First-principles data

K2Na4BiAs (space group #25) / PET-MAD-S 1.6 (machine-learned potential) (remark: without LO-TO splitting) / highest phonon wavenumber at q = 0 (without LO–TO splitting): 204 cm⁻¹
HfTeSe (space group #12) / rVV10 (remark: without LO-TO splitting) / highest phonon wavenumber at q = 0 (without LO–TO splitting): 193 cm⁻¹
AgCu (space group #194) / PET-OMat-S (machine-learned potential) (remark: without LO-TO splitting) / highest phonon wavenumber at q = 0 (without LO–TO splitting): 266 cm⁻¹
HfTi2Pt4Sb4 (space group #121) / DFT (r2SCAN) (remark: without LO-TO splitting) / highest phonon wavenumber at q = 0 (without LO–TO splitting): 264 cm⁻¹
Sc2SbTe (space group #166), at the lattice parameters of Sc2SbSe / SOGGA (remark: without LO-TO splitting) / highest phonon wavenumber at q = 0 (without LO–TO splitting): 277 cm⁻¹
MgTi2Au3 (space group P4/mmm) / hybrid DFT (HSE06) (remark: without LO-TO splitting) / highest phonon wavenumber at q = 0 (without LO–TO splitting): 235 cm⁻¹
CaYAgSe3 (space group #63) / DFT (r2SCAN) (remark: without LO-TO splitting) / highest phonon wavenumber at q = 0 (without LO–TO splitting): 207 cm⁻¹
In6GaAs3Sb4 (space group #8), under an applied pressure of 4 GPa / DFT-PBEsol (remark: without LO-TO splitting) / highest phonon wavenumber at q = 0 (without LO–TO splitting): 255 cm⁻¹
Ga2Al2PN3 (space group Pmm2) / DFT-PBEsol (remark: without LO-TO splitting) / highest phonon wavenumber at q = 0 (without LO–TO splitting): 669 cm⁻¹
CdPb4Te5 (space group #139) / DFT-PBEsol (remark: without LO-TO splitting) / highest phonon wavenumber at q = 0 (without LO–TO splitting): 124 cm⁻¹
SrAuAs (space group P-6m2), on the lattice of SrAuP / DFT-PBEsol (remark: without LO-TO splitting) / highest phonon wavenumber at q = 0 (without LO–TO splitting): 218 cm⁻¹
AgTlSSe (space group I212121) / MACE-MPA-0 (machine-learned potential) (remark: without LO-TO splitting) / highest phonon wavenumber at q = 0 (without LO–TO splitting): 241 cm⁻¹
CaGaAlSe2S2 (space group #4), biaxially strained by -0.8% in the (010) plane / DFT (r2SCAN) (remark: without LO-TO splitting) / highest phonon wavenumber at q = 0 (without LO–TO splitting): 449 cm⁻¹
CuAgSe4O10 (space group P-1) / r2SCAN+D3(BJ) (remark: without LO-TO splitting) / highest phonon wavenumber at q = 0 (without LO–TO splitting): 843 cm⁻¹
Cd3Zn3S2Te4 (space group #156), +2.25% [1-100]/[0001] shear strain / DFT (r2SCAN) (remark: without LO-TO splitting) / highest phonon wavenumber at q = 0 (without LO–TO splitting): 313 cm⁻¹
SrLaAuSTe2 (space group #63), biaxially strained by +1.6% in the (001) plane / DFT (r2SCAN) (remark: without LO-TO splitting) / highest phonon wavenumber at q = 0 (without LO–TO splitting): 242 cm⁻¹